RPBE//rev-vdW-DF2 predicts that the reaction H2* + Br* → HBr* + H* on Si/Ti-terminated C54-TiSi2(131) (axes a < b < c) (remark: not checked against measurements) has a reaction energy (each species adsorbed separately) of 2.03 eV.
DFT-LDA predicts that a stack of 5 WS₂ monolayers arranged as AbA CaC AcA CbC BcB (sites labeled bottom to top, uppercase for anions and lowercase for cations) (remark: not checked against measurements; the LDA lacks long-range dispersion) has an interlayer binding energy (per interface) of 12.38 meV/Å².
ωB97M-V//ωB97X-D3(BJ) predicts that gaseous Ir(allyl) (name: (allyl)iridium) has a change in the cation's energy on relaxing from the neutral's geometry of -0.09 eV and a change in the anion's energy on relaxing from the neutral's geometry of -0.02 eV.
r²SCAN+rVV10 with PBEsol's Born charges and ε∞ predicts that rutile-structured TiO₂ with Ti-site co-substitution of 4 Sc and 4 Sb per 8-f.u. supercell (lowest arrangement found, stress-free, space group Cmmm, the ideal rutile cell's axes a ≤ b, single domain at 0 K and fixed strain) (remark: this method missed its lab check; undoped rutile TiO2 comes out much too soft) has a permittivity between fields of ±1 MV/cm (along c) of 14.6, a polarization induced by 1 MV/cm (along c) of 1.21 μC/cm² and an energy density stored at 1 MV/cm (along c) of 0.61 J/cm³.
DD-RSH-CAM predicts that Ta substituting for B in cubic boron arsenide in F4̄3m (remark: spin-orbit coupling matters here, and is left out; less sure for a partly filled d or f shell; a charge may not be stable) has a transition level above valence band (+2/+1) of 0.16 eV, a transition level below conduction band (+2/+1) of 1.63 eV, a transition level above valence band (-1/-2) of 1.76 eV and a transition level below conduction band (-1/-2) of 0.04 eV.
LAK on r²SCAN geometries gives an O vacancy holding one H (charge 0; as H on metal; the missing O was bonded to 2 In and 1 Ga; nearest metals Ga at 1.8 Å, In at 2.0 Å, In at 3.0 Å, Zn at 3.1 Å and In at 3.8 Å) in amorphous InGaZnO4 of low density (4.75 g/cm³) (remark: not checked against measurements; a learned potential made the glass; this form is never the stable one in HSE06) a standard deviation of the whole ESR pattern from In, Ga and H hyperfine splittings of 691.9 mT, a standard deviation of the whole ESR pattern from In, Ga and H hyperfine splittings (without the nucleus that adds most) of 3.3 mT and a participation ratio of the spin (as a share of a cell of about 170 atoms) of 0.021.
HSE06 + transition-state theory with r²SCAN prefactors gives oxygen vacancy in amorphous In–Ga–O (In:Ga = 3:1) (180-atom cell, configuration 6) (remark: a learned potential made the glass; not checked against measurements; corrected for the glass's own relaxation) a log10 of the defect's diffusivity in cm²/s (at 300 °C, Fermi level at the conduction band minimum, with trapping at charge 0) of -12.0.
r2SCAN meta-GGA gives an O atom (bonded to 3 In and 1 Zn; 2.56 Å from the defect) at an O vacancy (charge 0; the missing O was bonded to 4 In; nearest metals In at 1.7 Å, In at 2.2 Å, In at 2.3 Å, In at 2.6 Å and Zn at 3.1 Å) in a-InZnO (In:Zn = 1:1) (remark: not checked against measurements; a learned potential made the glass; includes a lasting rearrangement of the glass; with the core hole its sign may differ) an initial-state O 1s binding-energy shift (relative to its element's mean in the defect-free film) of 0.30 eV and an initial-state O 1s binding-energy shift (relative to the same atom without the defect) of 0.19 eV.
DD-RSH-CAM gives Y on In's site in zinc-blende InP in F-43m an only stable charge of 0.00 e.
ωB97M-V/C-PCM//B3LYP-D4 predicts that the aqueous oxidation of the Si-Si bond of SiHF-Si on an edge of a ten-atom cage cut from silicon and capped with H, as on a (100) face (a cluster model of silicon) by peracetic acid (stepwise oxidation mechanism, 3 additional explicit waters, etchant concentration 1 mol/L) (remark: this method missed its lab check) has a Gibbs energy of the reactant complex relative to the separated reactants (25 °C) of 26.4 kJ/mol, a Gibbs energy of the intermediate relative to the separated reactants (adduct, 25 °C) of 53.0 kJ/mol and a Gibbs energy of the product complex relative to the separated reactants (25 °C) of -476.9 kJ/mol.
GGA-PBEsol gives a 5-atom Mo cluster on TiN(111) terminated by a complete O layer at the positions of the next N layer (adsorption only, no surface reaction) (remark: the same calculation in r2SCAN+rVV10 missed its lab check; an idealized termination) an energy of the heaped or upright form less the flat-lying form of -0.87 eV.
DD-PBE0 on HSE06 geometries predicts that Ti on Si's site in Si2N2O in Cmc21 (charge -2, spin 1, about C1 symmetry, nucleus: Si with 1 O at 1.64 Å and 3 N at 1.64 to 1.75 Å, 3.01 Å from the atom with the most spin) (remark: this charge is never the stable one; the ground state is unsure; the isotropic part lacks core polarization) has an isotropic ²⁹Si hyperfine coupling a of -14.1 MHz and an axial ²⁹Si hyperfine coupling b (A∥ = a + 2b) of -0.56 MHz.
HSE06//r²SCAN+rVV10 predicts that the reaction Br(g) → Br(surface) on initially bare Si0.5Ge0.5(100), with buckled dimers (p(2×2)), after adsorbing 9.8 Br per nm² (1.23 nm² supercell) (remark: r2SCAN+rVV10 missed its lab check on metals; a rebuilt layer, which a real surface needn't reach; one random arrangement of the alloy) has a mean reaction energy (from zero up to this coverage) of -2.63 eV.
RPBE ΔSCF on r²SCAN+rVV10 geometries gives an F atom (bonded to C; one of 3 alike) of intact adsorbed CF3COOH on (111)-oriented CoSi₂ with a bare surface ending in the atomic planes Si, Co, Si (adsorbate coverage of 0.91 per nm²) (remark: its lab check passed, but had no case like this; at best metastable, as a reacted form is lower) a core-level F 1s binding energy (from the Fermi level, calibrated to one measured line) of 687.79 eV.
ωB97M-V//r²SCAN+rVV10 predicts that benzotriazole adsorbed on bare Si(100), with buckled dimers (p(2×2)) (adsorbed without dissociation, 0.85/nm²) (remark: the same calculation in r2SCAN+rVV10 missed its lab check) has an adsorption energy (negative if bound) of -2.47 eV.
DD-PBE0 on HSE06 geometries predicts that Ni substituting for Si in 4H-silicon carbide (4H polytype, charge +1, spin 1/2, on the hexagonal site of Si, about Cs symmetry, nucleus: C with 3 Si at 1.89 to 1.91 Å and 1 Ni at 1.92 Å, 1.92 Å from the atom with the most spin, mean of 2 alike) has an isotropic ¹³C hyperfine coupling a of 5.01 MHz, an axial ¹³C hyperfine coupling b (A∥ = a + 2b) of 6.46 MHz and a net spin on the atom (in its Voronoi cell) of 0.029 electrons.
optB88-vdW//PBE0-D3(BJ) gives the gas-phase reaction Al(MeCp)Cl2 → AlHCl2 + cyclo[C(CH2)CHCHCHCH] (remark: not checked against measurements) a reaction enthalpy at 298 K of 173.3 kJ/mol.
HSE06 ΔSCF on r²SCAN+rVV10 geometries predicts that a Cl atom (bonded to Al, and to Mg of the surface; one of 2 alike) of intact adsorbed AlCl3 on bare MgO(100) (coverage 0.71 per nm²) (remark: its lab check passed, but had no case like this) has a core-level Cl 2p3/2 binding energy (from the vacuum level of the adsorbate-free surface, calibrated to one measured line) of 203.79 eV.
LAK + Landauer transport gives fcc Cu Σ5 (210)[001] symmetric tilt grain boundary with S segregant (sitting substitutionally on Cu positions, solute excess counted as 1.17 solute atoms per nm²) (remark: the same calculation in r2SCAN missed its lab check on pure metals' clean boundaries; may not be converged) a specific resistance added to the clean boundary's of 0.182 fΩ m², a specific resistance of 0.328 fΩ m², a mean electron reflection probability of 27.5 % and a Landauer conductance per area of 0.8371 ×10¹⁵ S/m².
PBE0-D3(BJ) gives the gas-phase reaction Ti(NMe2)3(Me-amd) → Ti(NMe2)2(Me-amd) + NMe2 (Me-amd: N,N'-dimethylacetamidinato) a Ti-N distance to the leaving ligand in the reactant of 1.922 Å, a total Wiberg-Mayer bond order to the leaving ligand of 0.93, a relaxed force constant of the bond that breaks of 271 N/m, a Bader charge on the leaving ligand in the reactant of -0.52 e and an electronic dissociation energy to unrelaxed fragments of 329 kJ/mol.
ωB97X-D3(BJ) predicts that the transition state of the gas-phase reaction Ru(dmbd)(CO)2 + C6H5OH → RuH(OC6H5)(dmbd)(CO)2 (singlet path; second reactant: a molecular model of a phenolic hydroxyl; surface modeled: an oxidised carbon mask, or a resist; dmbd: 2,3-dimethylbutadiene) has a H-O distance (breaking bond) of 1.52 Å, a H-O Mayer bond order (breaking bond) of 0.21, a Ru-H distance (forming bond) of 1.60 Å, a Ru-H Mayer bond order (forming bond) of 0.62, a Ru-O distance (forming bond) of 2.16 Å and a Ru-O Mayer bond order (forming bond) of 0.49.
scalar-relativistic PBE0 gives a free pair of neutral boron and aluminum atoms (lowest-energy state found, zero impact parameter, as a function of c.m. collision energy) (remark: not checked against measurements) a distance of closest approach (at 1 eV) of 1.517 Å, a distance of closest approach (at 3 eV) of 1.423 Å, a distance of closest approach (at 10 eV) of 1.224 Å, a distance of closest approach (at 30 eV) of 0.938 Å, a distance of closest approach (at 100 eV) of 0.640 Å and a distance of closest approach (at 300 eV) of 0.4396 Å.
RPBE//rev-vdW-DF2 predicts that HCHO adsorbed on Si-terminated NiSi2(111) (remark: the same calculation in rev-vdW-DF2 missed its lab check) has an adsorption energy (negative if bound) of -0.89 eV and a formation energy (against CH4(g), H2O(g) and H2(g)) of 1.48 eV.
harmonic transition-state theory on optB88-vdW//rev-vdW-DF2 gives the elementary step CH₃C(C)CH₃* + * → CH₃C(C)CH₂* + H* on Mo(110) (remark: the same calculation in rev-vdW-DF2 missed its lab check on barriers) a log10 of the forward rate constant in s⁻¹ (200 °C) of 8.3, a log10 of the forward rate constant in s⁻¹ (300 °C) of 9.0, a log10 of the forward rate constant in s⁻¹ (400 °C) of 9.6 and a log10 of the backward rate constant in s⁻¹ (300 °C, per site at unit coverages) of 3.7.